Simulation summary

formula, symmetry, method, result
MgN2O6, "Pa-3, #205", r2SCAN+rVV10, volume per atom 12 Å³/atom
AlF6KRb2, "Fm-3m, #225", DFT-r2SCAN, bulk modulus B 45 GPa
PRhSe, "P213, #198", DFT-HSE06, theoretical lowest direct bandgap 2.11 eV
AsKSn, "P63mc, #186", DFT-PBE, D_calc 3.95 g/cm3; cohesion energy 2.74 eV per atom